First-principles data

| Formula | Symmetry | Case | Functional | Remark | Result |
|---|---|---|---|---|---|
| cubic FeF3 | #221 | parallel (FM) spin order | DFT-HSE06 | - | magnetization M 1.2 Bohr magnetons per atom |
| hexagonal ZrNi2Ge | #194 | - | MS-PBEl | doubtful: it includes the strain energy of another functional's geometry | enthalpy of formation -0.7 eV atom⁻¹ |
| orthorhombic SrPbHf2O6 | #51 | ordered Pmma structure with 33% unlike-atom pairs | DFT-r2SCAN | - | energy at which optical absorption first reaches 10 per micrometre 4.635 eV; power reflection coefficient at 589 nm 15.04 %; refractive index at 589 nm 2.267; extinction coefficient k at 589 nm 0.000; refractive index at 193 nm 2.462; extinction coefficient k at 193 nm 1.447 |
| CrRh2Te4 | C2/m | - | DFT-PBEsol | - | magnetization M 0.4 Bohr magnetons per atom |
| tetragonal NaCu2VS4 | #111 | - | DFT-PBEsol | - | calculated band gap 0.9 eV |
| Zr8CoNiGa2 | P422 | - | MACE-MPA-0 (machine-learned potential) | - | minimum optical phonon frequency ω_min at the Γ point (imaginary modes negative) 79.45 cm⁻¹ |
| trigonal Li3AcAs2 | #164 | - | DFT-PBEsol | - | electron band mass 0.25 m0 |
| orthorhombic Co4Ta2Si3Ge | #38 | using the Co4V2Si3Ge cell parameters | DFT (LDA) | - | electronic DOS in a window of about ±0.2 eV centered on the Fermi energy 0.564 states/eV per atom |